Relaxed structures from a DFT study of CH3N(CH2)CHCH adsorbed on Co/Si-terminated CoSi2(110)

They can include metastable forms and reference structures, such as a clean host or a free molecule. Learned potentials proposed many of the starting structures, and made any amorphous part.

A slab (C4Co30H7NSi60), relaxed in rev-vdW-DF2 with the first 54 atoms held:
102
Lattice="11.3475 0 0 -3.7825 10.6985 0 0 0 25" pbc="T T F"
Co 0 0 6
Si 6.935 0.446 6
Si 9.456 1.337 6
Co 5.043 1.783 6
Si 0.63 2.229 6
Si 3.152 3.12 6
Co -1.261 3.566 6
Si 5.674 4.012 6
Si 8.195 4.904 6
Co 3.783 5.349 6
Si -0.63 5.795 6
Si 1.891 6.687 6
Co -2.522 7.132 6
Si 4.413 7.578 6
Si 6.935 8.47 6
Co 2.522 8.915 6
Si -1.891 9.361 6
Si 0.63 10.253 6
Si 1.261 0.446 7.891
Co 8.195 0.892 7.891
Si 3.783 1.337 7.891
Si 6.304 2.229 7.891
Co 1.891 2.675 7.891
Si 8.826 3.12 7.891
Si 0 4.012 7.891
Co 6.935 4.458 7.891
Si 2.522 4.904 7.891
Si 5.043 5.795 7.891
Co 0.63 6.241 7.891
Si 7.565 6.687 7.891
Si -1.261 7.578 7.891
Co 5.674 8.024 7.891
Si 1.261 8.47 7.891
Si 3.782 9.361 7.891
Co -0.63 9.807 7.891
Si 6.304 10.253 7.891
Co 0 0 9.783
Si 6.935 0.446 9.783
Si 9.456 1.337 9.783
Co 5.043 1.783 9.783
Si 0.63 2.229 9.783
Si 3.152 3.12 9.783
Co -1.261 3.566 9.783
Si 5.674 4.012 9.783
Si 8.195 4.904 9.783
Co 3.783 5.349 9.783
Si -0.63 5.795 9.783
Si 1.891 6.687 9.783
Co -2.522 7.132 9.783
Si 4.413 7.578 9.783
Si 6.935 8.47 9.783
Co 2.522 8.915 9.783
Si -1.891 9.361 9.783
Si 0.63 10.253 9.783
Co 8.208 0.856 11.637
Si 3.74 1.29 11.587
Si 6.346 2.188 11.631
Co 0.602 6.225 11.61
Co 5.696 8.041 11.588
Co -0.627 9.789 11.623
Si 1.26 0.446 11.692
Si 8.806 3.102 11.683
Si -0.034 4.026 11.699
Si 2.53 4.946 11.723
Si 5.009 5.857 11.723
Si 7.576 6.696 11.725
Si -1.255 7.572 11.668
Si 1.278 8.448 11.689
Si 3.78 9.319 11.694
Si 6.337 10.263 11.716
Co 1.918 2.712 11.765
Co 6.914 4.463 11.753
Si 5.505 3.897 13.349
Co 4.975 1.677 13.388
Si 6.879 0.355 13.482
Si 9.421 1.347 13.549
Si 0.515 2.226 13.483
Co 10.022 3.585 13.538
Co -2.463 7.269 13.513
Si 6.902 8.499 13.545
Co 0.027 0.017 13.589
Si -0.663 5.821 13.609
Si 1.684 6.66 13.558
Si 4.596 7.684 13.578
Co 2.561 8.776 13.589
Si -1.815 9.465 13.573
Si 0.674 10.149 13.558
Si 3.192 3.123 13.651
Si 8.158 5.017 13.653
Co 3.738 5.574 13.671
C 3.233 4.268 15.141
N 5.795 4.284 15.212
C 6.978 5.219 15.243
H 6.594 6.248 15.198
C 4.457 4.946 15.458
H 2.355 4.496 15.753
H 6.996 2.668 15.869
H 5.225 2.397 15.999
C 6.032 3.13 16.123
H 7.523 5.09 16.19
H 4.505 5.62 16.322
H 6.049 3.501 17.16

A slab (C4Co30H7NSi60), relaxed in rev-vdW-DF2 with the first 54 atoms held:
102
Lattice="11.3475 0 0 -3.7825 10.6985 0 0 0 25" pbc="T T F"
Co 0 0 6
Si 6.935 0.446 6
Si 9.456 1.337 6
Co 5.043 1.783 6
Si 0.63 2.229 6
Si 3.152 3.12 6
Co -1.261 3.566 6
Si 5.674 4.012 6
Si 8.195 4.904 6
Co 3.783 5.349 6
Si -0.63 5.795 6
Si 1.891 6.687 6
Co -2.522 7.132 6
Si 4.413 7.578 6
Si 6.935 8.47 6
Co 2.522 8.915 6
Si -1.891 9.361 6
Si 0.63 10.253 6
Si 1.261 0.446 7.891
Co 8.195 0.892 7.891
Si 3.783 1.337 7.891
Si 6.304 2.229 7.891
Co 1.891 2.675 7.891
Si 8.826 3.12 7.891
Si 0 4.012 7.891
Co 6.935 4.458 7.891
Si 2.522 4.904 7.891
Si 5.043 5.795 7.891
Co 0.63 6.241 7.891
Si 7.565 6.687 7.891
Si -1.261 7.578 7.891
Co 5.674 8.024 7.891
Si 1.261 8.47 7.891
Si 3.782 9.361 7.891
Co -0.63 9.807 7.891
Si 6.304 10.253 7.891
Co 0 0 9.783
Si 6.935 0.446 9.783
Si 9.456 1.337 9.783
Co 5.043 1.783 9.783
Si 0.63 2.229 9.783
Si 3.152 3.12 9.783
Co -1.261 3.566 9.783
Si 5.674 4.012 9.783
Si 8.195 4.904 9.783
Co 3.783 5.349 9.783
Si -0.63 5.795 9.783
Si 1.891 6.687 9.783
Co -2.522 7.132 9.783
Si 4.413 7.578 9.783
Si 6.935 8.47 9.783
Co 2.522 8.915 9.783
Si -1.891 9.361 9.783
Si 0.63 10.253 9.783
Co 8.199 0.868 11.636
Si 3.764 1.281 11.618
Co 0.607 6.222 11.602
Co 5.688 8.038 11.602
Co -0.632 9.778 11.623
Si 1.261 0.43 11.688
Si 6.328 2.222 11.669
Si 8.813 3.101 11.675
Si -0.018 4.012 11.696
Co 6.892 4.47 11.747
Si 2.517 4.93 11.694
Si 4.991 5.837 11.745
Si 7.564 6.709 11.68
Si -1.278 7.56 11.7
Si 1.268 8.456 11.674
Si 3.776 9.336 11.691
Si 6.326 10.255 11.698
Co 1.931 2.693 11.762
Co 5.007 1.703 13.424
Si 8.3 4.964 13.43
Si 6.89 0.367 13.51
Si 9.424 1.315 13.537
Si 0.537 2.171 13.451
Si 6.906 8.442 13.549
Si -1.842 9.395 13.538
Si 3.24 3.175 13.604
Co 10.06 3.546 13.557
Si 5.563 4.006 13.571
Co 3.61 5.608 13.633
Si -0.623 5.805 13.588
Si 1.619 6.734 13.57
Co -2.528 7.163 13.558
Si 4.56 7.673 13.568
Co 2.546 8.8 13.574
Si 0.658 10.181 13.556
Co 7.568 10.67 13.579
C 2.813 4.288 15.046
H 1.744 4.422 15.256
C 5.794 3.976 15.545
H 5.478 2.958 15.831
H 6.835 4.108 15.866
C 3.643 5.088 15.873
H 6.076 6.729 16.022
N 4.955 4.946 16.213
H 3.141 5.851 16.477
C 5.634 6.085 16.809
H 4.918 6.685 17.385
H 6.434 5.731 17.473

A slab (C4Co30H7NSi60), relaxed in rev-vdW-DF2 with the first 54 atoms held:
102
Lattice="11.3475 0 0 -3.7825 10.6985 0 0 0 25" pbc="T T F"
Co 0 0 6
Si 6.935 0.446 6
Si 9.456 1.337 6
Co 5.043 1.783 6
Si 0.63 2.229 6
Si 3.152 3.12 6
Co -1.261 3.566 6
Si 5.674 4.012 6
Si 8.195 4.904 6
Co 3.783 5.349 6
Si -0.63 5.795 6
Si 1.891 6.687 6
Co -2.522 7.132 6
Si 4.413 7.578 6
Si 6.935 8.47 6
Co 2.522 8.915 6
Si -1.891 9.361 6
Si 0.63 10.253 6
Si 1.261 0.446 7.891
Co 8.195 0.892 7.891
Si 3.783 1.337 7.891
Si 6.304 2.229 7.891
Co 1.891 2.675 7.891
Si 8.826 3.12 7.891
Si 0 4.012 7.891
Co 6.935 4.458 7.891
Si 2.522 4.904 7.891
Si 5.043 5.795 7.891
Co 0.63 6.241 7.891
Si 7.565 6.687 7.891
Si -1.261 7.578 7.891
Co 5.674 8.024 7.891
Si 1.261 8.47 7.891
Si 3.782 9.361 7.891
Co -0.63 9.807 7.891
Si 6.304 10.253 7.891
Co 0 0 9.783
Si 6.935 0.446 9.783
Si 9.456 1.337 9.783
Co 5.043 1.783 9.783
Si 0.63 2.229 9.783
Si 3.152 3.12 9.783
Co -1.261 3.566 9.783
Si 5.674 4.012 9.783
Si 8.195 4.904 9.783
Co 3.783 5.349 9.783
Si -0.63 5.795 9.783
Si 1.891 6.687 9.783
Co -2.522 7.132 9.783
Si 4.413 7.578 9.783
Si 6.935 8.47 9.783
Co 2.522 8.915 9.783
Si -1.891 9.361 9.783
Si 0.63 10.253 9.783
Co 8.247 0.898 11.598
Si 0.02 4.024 11.649
Co 6.979 4.444 11.632
Si 5.084 5.776 11.637
Co 5.629 8.003 11.606
Co -0.62 9.828 11.598
Si 1.267 0.392 11.668
Si 3.82 1.333 11.696
Si 6.363 2.215 11.672
Si 8.877 3.126 11.721
Si 2.514 4.909 11.697
Si 7.531 6.689 11.672
Si -1.291 7.647 11.655
Si 1.27 8.513 11.713
Si 3.803 9.397 11.654
Si 6.31 10.208 11.678
Co 1.851 2.641 11.802
Co 0.613 6.285 11.772
Si 9.554 1.264 13.529
Si 3.384 3.103 13.453
Co 3.898 5.348 13.467
Si -0.862 5.93 13.476
Co 8.677 7.34 13.521
Co 2.559 9.193 13.508
Co 7.624 10.426 13.542
Co 5.213 1.657 13.558
Co -1.165 3.595 13.566
Si 5.773 3.946 13.567
Si 8.196 4.961 13.572
Si 2.013 6.842 13.553
Si 4.341 7.666 13.61
Si -1.694 9.405 13.634
Si 0.527 10.236 13.568
Si 7.271 0.593 13.694
Si 0.672 1.915 13.702
Si 6.615 8.36 13.665
H 1.281 4.533 14.079
C 0.385 4.396 14.697
C 0.116 3.076 15.087
N 0.031 5.719 15.248
C 1.213 6.614 15.331
H 0.863 7.595 15.689
H -0.388 2.77 16.007
H 1.947 6.205 16.048
H -1.671 5.03 16.284
C -0.82 5.705 16.452
H -1.196 6.721 16.628
H -0.228 5.361 17.314

A slab (C4Co30H7NSi60), relaxed in rev-vdW-DF2 with the first 54 atoms held:
102
Lattice="11.3475 0 0 -3.7825 10.6985 0 0 0 25" pbc="T T F"
Co 0 0 6
Si 6.935 0.446 6
Si 9.456 1.337 6
Co 5.043 1.783 6
Si 0.63 2.229 6
Si 3.152 3.12 6
Co -1.261 3.566 6
Si 5.674 4.012 6
Si 8.195 4.904 6
Co 3.783 5.349 6
Si -0.63 5.795 6
Si 1.891 6.687 6
Co -2.522 7.132 6
Si 4.413 7.578 6
Si 6.935 8.47 6
Co 2.522 8.915 6
Si -1.891 9.361 6
Si 0.63 10.253 6
Si 1.261 0.446 7.891
Co 8.195 0.892 7.891
Si 3.783 1.337 7.891
Si 6.304 2.229 7.891
Co 1.891 2.675 7.891
Si 8.826 3.12 7.891
Si 0 4.012 7.891
Co 6.935 4.458 7.891
Si 2.522 4.904 7.891
Si 5.043 5.795 7.891
Co 0.63 6.241 7.891
Si 7.565 6.687 7.891
Si -1.261 7.578 7.891
Co 5.674 8.024 7.891
Si 1.261 8.47 7.891
Si 3.782 9.361 7.891
Co -0.63 9.807 7.891
Si 6.304 10.253 7.891
Co 0 0 9.783
Si 6.935 0.446 9.783
Si 9.456 1.337 9.783
Co 5.043 1.783 9.783
Si 0.63 2.229 9.783
Si 3.152 3.12 9.783
Co -1.261 3.566 9.783
Si 5.674 4.012 9.783
Si 8.195 4.904 9.783
Co 3.783 5.349 9.783
Si -0.63 5.795 9.783
Si 1.891 6.687 9.783
Co -2.522 7.132 9.783
Si 4.413 7.578 9.783
Si 6.935 8.47 9.783
Co 2.522 8.915 9.783
Si -1.891 9.361 9.783
Si 0.63 10.253 9.783
Co 8.199 0.882 11.636
Co 0.614 6.237 11.604
Co 5.679 8.041 11.607
Co -0.619 9.797 11.63
Si 1.264 0.422 11.684
Si 3.814 1.3 11.675
Si 6.316 2.201 11.675
Co 1.914 2.672 11.728
Si 8.829 3.1 11.683
Si -0.009 4.022 11.685
Co 6.91 4.469 11.749
Si 2.52 4.922 11.699
Si 4.988 5.857 11.717
Si 7.566 6.729 11.692
Si -1.267 7.578 11.697
Si 1.278 8.468 11.685
Si 3.773 9.341 11.686
Si 6.323 10.255 11.707
Si 8.34 4.984 13.417
Si 6.957 0.39 13.523
Si 0.535 2.161 13.45
Si 3.181 3.073 13.541
Si 5.561 4.034 13.455
Si 1.743 6.721 13.527
Si -1.818 9.414 13.543
Si 0.659 10.243 13.538
Si 9.43 1.314 13.564
Co 5.096 1.793 13.608
Co 10.086 3.56 13.552
Si -0.588 5.827 13.59
Co -2.513 7.19 13.568
Si 4.521 7.635 13.585
Si 6.87 8.432 13.572
Co 2.546 8.867 13.567
Co -3.765 10.655 13.579
Co 3.712 5.492 13.662
C 2.968 4.153 15.035
N 5.49 4.067 15.382
C 5.456 2.553 15.463
H 2.016 4.402 15.511
C 4.152 4.746 15.53
H 6.446 2.246 15.822
H 6.521 5.786 16.04
H 7.465 4.263 16.096
H 4.672 2.238 16.167
C 6.478 4.711 16.267
H 4.136 5.412 16.398
H 6.177 4.556 17.316

A slab (C4Co30H7NSi60), relaxed in rev-vdW-DF2 with the first 54 atoms held:
102
Lattice="11.3475 0 0 -3.7825 10.6985 0 0 0 25" pbc="T T F"
Co 0 0 6
Si 6.935 0.446 6
Si 9.456 1.337 6
Co 5.043 1.783 6
Si 0.63 2.229 6
Si 3.152 3.12 6
Co -1.261 3.566 6
Si 5.674 4.012 6
Si 8.195 4.904 6
Co 3.783 5.349 6
Si -0.63 5.795 6
Si 1.891 6.687 6
Co -2.522 7.132 6
Si 4.413 7.578 6
Si 6.935 8.47 6
Co 2.522 8.915 6
Si -1.891 9.361 6
Si 0.63 10.253 6
Si 1.261 0.446 7.891
Co 8.195 0.892 7.891
Si 3.783 1.337 7.891
Si 6.304 2.229 7.891
Co 1.891 2.675 7.891
Si 8.826 3.12 7.891
Si 0 4.012 7.891
Co 6.935 4.458 7.891
Si 2.522 4.904 7.891
Si 5.043 5.795 7.891
Co 0.63 6.241 7.891
Si 7.565 6.687 7.891
Si -1.261 7.578 7.891
Co 5.674 8.024 7.891
Si 1.261 8.47 7.891
Si 3.782 9.361 7.891
Co -0.63 9.807 7.891
Si 6.304 10.253 7.891
Co 0 0 9.783
Si 6.935 0.446 9.783
Si 9.456 1.337 9.783
Co 5.043 1.783 9.783
Si 0.63 2.229 9.783
Si 3.152 3.12 9.783
Co -1.261 3.566 9.783
Si 5.674 4.012 9.783
Si 8.195 4.904 9.783
Co 3.783 5.349 9.783
Si -0.63 5.795 9.783
Si 1.891 6.687 9.783
Co -2.522 7.132 9.783
Si 4.413 7.578 9.783
Si 6.935 8.47 9.783
Co 2.522 8.915 9.783
Si -1.891 9.361 9.783
Si 0.63 10.253 9.783
Co 8.197 0.897 11.623
Co 6.933 4.474 11.621
Co 0.624 6.234 11.649
Co 5.691 8.037 11.619
Si 1.228 0.436 11.722
Si 3.794 1.353 11.688
Si 6.307 2.24 11.684
Co 1.886 2.664 11.654
Si 8.826 3.13 11.693
Si -0.023 4.013 11.682
Si 2.533 4.904 11.699
Si 5.037 5.809 11.691
Si 7.591 6.697 11.718
Si -1.281 7.547 11.706
Si 1.277 8.458 11.681
Si 3.786 9.363 11.684
Co -0.643 9.798 11.727
Si 6.324 10.281 11.721
Si 0.761 10.297 13.446
Si 0.588 2.281 13.492
Si 3.164 3.132 13.526
Si 5.715 4.05 13.548
Si 8.145 4.904 13.546
Si -0.651 5.798 13.522
Si 1.895 6.691 13.522
Si 4.47 7.593 13.548
Si 6.89 8.484 13.501
Si -1.862 9.33 13.548
Si 6.985 0.467 13.562
Si 9.409 1.32 13.553
Co 5.069 1.816 13.555
Co 10.062 3.575 13.562
Co 3.795 5.364 13.566
Co 2.554 8.908 13.554
Co 11.33 0.044 13.691
Co -2.535 7.173 13.69
C -2.191 10.392 15.034
H 2.109 0.639 15.219
C -2.346 7.618 15.721
H -1.303 7.913 15.899
C -3.079 9.908 16.025
H 8.792 6.646 16.183
H 6.234 7.719 16.251
N 8.142 8.601 16.324
H -3.657 10.589 16.659
C 6.94 8.133 16.997
H 6.451 8.973 17.505
H 7.198 7.351 17.723
